DFT results

When Sn2Sr5 (C2/c) is calculated with DFT (PBEsol), the formation energy is -0.51 eV per atom.
When Mg2B (P-3m1) is calculated with rVV10 (remark: doubtful: it includes the strain energy of another functional's geometry), the formation energy is -0.03 eV per atom.
We ran optB88-vdW on ordered Hf0.5Zr0.25Ti0.25PtS4 (C2/m) (remark: doubtful: it includes the strain energy of another functional's geometry) and found that its formation energy is -1.01 eV per atom.
We ran DFT (PBEsol) on Rb3KC4O4 (Amm2) and found that its formation energy is -0.86 eV per atom.